Calculated properties

When a Tl_Ga center in chalcopyrite CuGaSe₂ (1 in 8) is calculated with HSE06, the calculated widest band gap in the vicinity of the Fermi level is 1.039 eV and the calculated E_LUMO − E_HOMO is 1.039 eV. In experiments on undoped CuGaSe2 (I-42d), the band gap is 1.68 eV (bulk).